{"formula": "polar orthorhombic (Pca21) Hf0.5Zr0.5O2 with Ca on 3.12% of the cation sites and compensating vacancies on 1.56% of the O sites", "case": "(001) epitaxial film, 0% biaxial strain, alloy modeled by one Zr16Hf15CaO63 SQS", "xc": "r2SCAN+rVV10", "unit-cell volume per cation site [Å³]": 33.68, "mean polar off-site displacement of the anion sublattice from fluorite [Å]": 0.274, "mean of the two in-plane normal stresses (positive in tension) [GPa]": 0.0}
{"formula": "monoclinic ZrO2 (P21/c)", "case": "epitaxially strained to the (111) plane of the polar phase at -1% biaxial strain, in its own lowest-energy orientation", "xc": "r2SCAN+rVV10", "remark": "the monoclinic phase is strongly distorted", "unit-cell volume per cation site [Å³]": 35.21, "mean of the two in-plane normal stresses (positive in tension) [GPa]": 0.2}